Simulation summary

| formula | space group | case | method | result |
|---|---|---|---|---|
| MnSn2O5 | No. 63 | - | HSE | net moment 0.00 μB per atom |
| LiCu2AsS4 | I-4 | - | the study of doping limits (r2SCAN, against HSE06's band edges) | n-type doping limit below the conduction-band bottom 0.30 eV |
| Rb2Cd2BrCl5 | No. 26 | - | r2SCAN+rVV10 | volume 27.9 Å³ per atom |
| Ta6CN2 | P-31m | (0001) surface | r²SCAN | surface energy 2.93 J/m² |
| lead pyrotantalate (Pb2Ta2O7) | No. 36 | (041) slab | r2SCAN+rVV10 | surface energy 0.87 J/m² |
| BiGe5Se6 | No. 11 | - | rev-vdW-DF2 | energy of formation -0.21 eV per atom |
| Hf2ZrIn2N2 | No. 166 | - | r²SCAN | volume 16.6 Å³ per atom |
| Ra2MgWO6 | No. 225 | - | r²SCAN | density 8.97 g/cm³; energy above competing phases -23 meV/atom; cohesive energy 5.86 eV/atom |
| Ag6Mg3P4S16 | No. 7 | - | r2SCAN+rVV10 | volume 21.2 Å³ per atom |
| Be2Al3As3Te2 | No. 44 | - | GGA-PBEsol | volume 22.5 Å³ per atom |
| double perovskite Sr2YBiO6 | - | - | r2SCAN+rVV10 | volume 14.7 Å³ per atom |
| Co3Ni2Ir | No. 38 | - | r²SCAN | shear modulus 94 GPa; Young's modulus 250 GPa |
| Co4GeP3 | Pm | - | r²SCAN | shear modulus 118 GPa; Young's modulus 295 GPa |
| LaReB4 | No. 55 | - | r2SCAN+rVV10 | energy of formation -0.50 eV per atom |
| Mg6SnSe8 | No. 225 | - | r2SCAN+rVV10 | volume 21.7 Å³ per atom |
| WTeS | No. 8 | - | r2SCAN+rVV10 | shear modulus 27 GPa; Young's modulus 67 GPa |
| Ti4W6O25 | Cmcm | - | r2SCAN+U | energy of formation -2.51 eV per atom |
| Be2SiC2 | No. 73 | - | r²SCAN | density 2.79 g/cm³; cohesive energy 5.60 eV/atom |
| Mg2AuScO4 | No. 164 | - | HSEsol | volume 12.5 Å³ per atom |
| Cu2MgGeTe4 | No. 121 | hydrogen interstitial | r2SCAN+rVV10, against HSE06's band edges | defect's deepest level, from the nearer band edge 0.36 eV; defect's donor level, below the conduction-band bottom 0.36 eV; defect's acceptor level, above the valence-band top 0.52 eV; formation energy of interstitial H⁺ at the valence-band top 1.35 eV |
| CaNiO3 | R-3 | - | r2SCAN+U | bulk modulus 152 GPa |
| chalcopyrite lithium gallium ditelluride | No. 122 | zinc-on-gallium substitution | r2SCAN, against HSE06's band edges | defect's donor level, below the conduction-band bottom 2.37 eV; defect's acceptor level, above the valence-band top 0.25 eV; defect's deepest level, from the nearer band edge 0.25 eV |
| KCd26Se26I | F-43m | - | HSEsol | energy of formation -0.72 eV per atom |
| NiPtSn2 | No. 164 | - | r²SCAN | shear modulus 52 GPa; Young's modulus 138 GPa |
| orthorhombic strontium hafnium oxide | No. 62 | - | r2SCAN0 | net moment 0.00 μB per atom |
| NaTaW3O12 | C2/c | - | HSE | volume 16.2 Å³ per atom |
| CsNa2Th4Mg6P6N4F | I4/mmm | - | r²SCAN | energy of formation -1.41 eV per atom |
| CuPdTe | No. 129 | - | GGA-PBEsol | volume 17.1 Å³ per atom |
| TaPd12Tl3 | No. 123 | - | r²SCAN | energy of formation -0.33 eV per atom |
| NbMoGe2Sb2 | No. 51 | - | r²SCAN | density 8.56 g/cm³; energy above competing phases 70 meV/atom; cohesive energy 4.32 eV/atom; states at Fermi level 0.44 per eV per atom |
| LiYMgBN3 | No. 156 | - | r²SCAN | energy of formation -1.25 eV per atom |
| La5Se2S5 | C2/m | - | r²SCAN | volume 27.9 Å³ per atom |